## rutile GeO2, defect pair of an O vacancy and Ga incorporated on the Ge sublattice, charge 0, spin 1/2, about Cs symmetry, nucleus: O with 3 Ge at 1.87 to 1.93 Å, 1.93 Å from the atom with the most spin, mean of 2 alike
HSE06 results
remark: this charge is never the stable one
principal component of A(¹⁷O) with the smallest absolute value: -65.1 MHz
intermediate-magnitude principal value of the ¹⁷O hyperfine tensor: -65.4 MHz
oxygen-17 hyperfine interaction tensor eigenvalue farthest from zero: -88.7 MHz
core-polarization contribution to the ¹⁷O isotropic hyperfine coupling constant: 5.11 MHz

## theta-Al2O3, defect pair of an O vacancy and an O vacancy, charge -1, spin 1/2, on the O site with 3 Al at a mean 1.83 Å and the O site with 3 Al at a mean 1.79 Å, about C1 symmetry, nucleus: O with 4 Al at 1.84 to 2.00 Å, 4.42 Å from the atom with the most spin
HSE06 results
principal component of A(¹⁷O) with the smallest absolute value: -39.2 MHz
intermediate-magnitude principal value of the ¹⁷O hyperfine tensor: -39.6 MHz
oxygen-17 hyperfine interaction tensor eigenvalue farthest from zero: -49.5 MHz
core-polarization contribution to the ¹⁷O isotropic hyperfine coupling constant: 1.83 MHz

## monoclinic HfO2 (No. 14), defect pair of an O vacancy and Nb incorporated on the Hf sublattice, charge -2, spin 1/2, on the O site with 4 Hf at a mean 2.20 Å, about C1 symmetry, nucleus: O with 3 Hf at 2.03 to 2.15 Å, 3.5 Å from the atom with the most spin
HSE06 results
principal component of A(¹⁷O) with the smallest absolute value: -4.88 MHz
intermediate-magnitude principal value of the ¹⁷O hyperfine tensor: -4.99 MHz
oxygen-17 hyperfine interaction tensor eigenvalue farthest from zero: -13.8 MHz
core-polarization contribution to the ¹⁷O isotropic hyperfine coupling constant: 2.27 MHz

## cassiterite (SnO2), defect pair of Zn incorporated on the Sn sublattice and N incorporated on the O sublattice, charge 0, spin 1/2, about C1 symmetry, nucleus: O with 1 N at 1.34 Å, 1 Zn at 2.15 Å and 1 Sn at 2.27 Å, part of the defect, 1.34 Å from the atom with the most spin
HSE06 results
principal component of A(¹⁷O) with the smallest absolute value: 12.2 MHz
intermediate-magnitude principal value of the ¹⁷O hyperfine tensor: 15.6 MHz
oxygen-17 hyperfine interaction tensor eigenvalue farthest from zero: -118 MHz
core-polarization contribution to the ¹⁷O isotropic hyperfine coupling constant: 35.2 MHz

## 4H-SiC (P63mc), Mg on Si's site next to O on C's site, 4H polytype, charge -1, spin 1/2, on the hexagonal site of C and the quasi-cubic site of Si, about Cs symmetry, nucleus: O with 2 Si at 1.75 Å and 1 Mg at 2.05 Å, part of the defect, 2.59 Å from the atom with the most spin
HSE06 results
principal component of A(¹⁷O) with the smallest absolute value: -49.7 MHz
intermediate-magnitude principal value of the ¹⁷O hyperfine tensor: -49.8 MHz
oxygen-17 hyperfine interaction tensor eigenvalue farthest from zero: -58.8 MHz
core-polarization contribution to the ¹⁷O isotropic hyperfine coupling constant: 1.46 MHz

## rutile TiO2, defect pair of a H interstitial and Ga incorporated on the Ti sublattice, charge -1, spin 1/2, about C1 symmetry, nucleus: O with 3 Ti at 1.87 to 2.04 Å, 2.04 Å from the atom with the most spin
HSE06 results
principal component of A(¹⁷O) with the smallest absolute value: 0.48 MHz
intermediate-magnitude principal value of the ¹⁷O hyperfine tensor: 7.60 MHz
oxygen-17 hyperfine interaction tensor eigenvalue farthest from zero: 9.07 MHz
core-polarization contribution to the ¹⁷O isotropic hyperfine coupling constant: -1.01 MHz

## cubic MgO (magnesium oxide) (No. 225), defect pair of Na incorporated on the Mg sublattice and Li incorporated on the Mg sublattice, charge -1, spin 1/2, about Cs symmetry, nucleus: O with 6 Mg at 2.11 to 2.17 Å, 2.7 Å from the atom with the most spin
HSE06 results
remark: HSE06, which gave the structure, may spread the hole too far
principal component of A(¹⁷O) with the smallest absolute value: 6.92 MHz
intermediate-magnitude principal value of the ¹⁷O hyperfine tensor: 6.96 MHz
oxygen-17 hyperfine interaction tensor eigenvalue farthest from zero: -63.9 MHz
core-polarization contribution to the ¹⁷O isotropic hyperfine coupling constant: 20.0 MHz

## monoclinic ZrO2 (No. 14), Zn incorporated on the Zr sublattice, charge -1, spin 1/2, about C1 symmetry, nucleus: O with 3 Zr at 2.15 to 2.24 Å and 1 Zn at 2.34 Å, 2.61 Å from the atom with the most spin
HSE06 results
remark: this charge is never the stable one
principal component of A(¹⁷O) with the smallest absolute value: -0.72 MHz
intermediate-magnitude principal value of the ¹⁷O hyperfine tensor: -1.13 MHz
oxygen-17 hyperfine interaction tensor eigenvalue farthest from zero: -22.0 MHz
core-polarization contribution to the ¹⁷O isotropic hyperfine coupling constant: 5.81 MHz